DFT results

Q: What does PBEsol+SOC give for tetragonal WCu2Al (space group P4/mmm, no. 123)?
A: The DOS within ~0.2 eV of EF is 0.260 states/eV per atom and the mean Fermi velocity ⟨vF⟩ is 6.482 10⁵ m/s.

Task: estimate the DFT (PBEsol) result for orthorhombic NaLiO (space group Cmmm, no. 65).
Answer: maximum phonon frequency at Γ (simulation cell) 617.3 cm-1

Q: What does DFT (r2SCAN) give for NaLi3H4Se4 (space group C2)?
A: The calculated E_gap is 3.29 eV.

Task: estimate the GAM result for rhombohedral ordered Hg0.8Cd0.2Se0.2Te0.8 (space group R3m, no. 160) (+3.6% shear strain between [11-20] and [0001]) (remark: without LO-TO splitting).
Answer: top zone-centre optical mode 135 cm-1

Q: What does SevenNet-l3i5 (machine-learned potential) give for tetragonal LaPdInGa2 (space group I-4m2, no. 119)?
A: The frequency of the lowest Γ-point optical mode (negative values denote imaginary frequencies) is 47.07 cm-1.

Task: estimate the DFT (PBEsol) result for rhombohedral NiAl4 (space group R-3m, no. 166).
Answer: DOS within ~0.2 eV of EF 0.376 states/eV per atom

Task: estimate the optB88-vdW result for In2BC2 (space group I4/mmm).
Answer: DOS within ~0.2 eV of EF 0.192 states/eV per atom

Q: What does MACE-MPA-0 (machine-learned potential) give for fluorite-type AuIn2 (+1% biaxial strain in the (110) plane, other dimensions held)?
A: The frequency of the lowest Γ-point optical mode (negative values denote imaginary frequencies) is 100.5 cm-1.

Task: estimate the AM05 result for orthorhombic La2CuAuZn4SnGe (space group Amm2, no. 38) (remark: doubtful: it includes the strain energy of another functional's geometry).
Answer: excess enthalpy over a mechanical mixture of Amm2 La2CuAuZn4Ge2 and Amm2 La2CuAuZn4Sn2 -2.513 meV/atom

Task: estimate the DFT (PBEsol) result for trigonal AgTl2GaF6 (space group P-3m1, no. 164) (remark: without LO-TO splitting).
Answer: top zone-centre optical mode 486 cm-1

Task: estimate the DFT (LDA) result for tetragonal Nb3Au2 (space group I4/mmm, no. 139) (+2.4% biaxial strain in the (001) plane, other dimensions held).
Answer: DOS within ~0.2 eV of EF 0.683 states/eV per atom, E_strain 26.08 meV/atom and ⟨σ∥⟩ (tension positive) 9.785 GPa

Task: estimate the PET-OMAD-S (machine-learned potential) result for MgCdSSe (space group P3m1).
Answer: average volume per atom 25.3 A^3/atom

Task: estimate the PET-OMat-S (machine-learned potential) result for rhombohedral CaZrBi2 (space group R-3m, no. 166).
Answer: average volume per atom 30.3 A^3/atom

Task: estimate the DFT (PBEsol) result for orthorhombic Sc3SiTe2 (space group Immm, no. 71).
Answer: average volume per atom 22.9 A^3/atom

Q: What does DFT (PBEsol) give for orthorhombic Li2CuBi (space group Cmcm, no. 63)?
A: The ΔHf is -0.26 eV atom⁻¹.

Task: estimate the SevenNet-l3i5 (machine-learned potential) result for tetragonal CoSi2 (space group I4/mcm, no. 140).
Answer: ΔHf -0.34 eV atom⁻¹
When CoSi2 (Fm-3m) is measured, the formation enthalpy is -24.6 kcal/mol (298 K).